formula & space group & case & theory & remark & classical electron capture barrier at charge -1 from the configuration coordinate diagram [eV] & non-radiative electron-capture barrier by Marcus theory, starting from charge state -1 [eV] & ΔEb for h⁺ capture (Marcus), initial charge state -2 [eV] \\
\hline
InGaZnO4 & P2/m & Hf on In's site next to a vacancy of Ga, with its cations ordered, on the In site with 6 O neighbours at a mean 2.19 Å, net spin 1 μB at charge -1 and 0 μB at charge -2 & r²SCAN & such barriers missed their lab check, and real ones can be far lower & 0.19 & 0.24 & 0.03 \\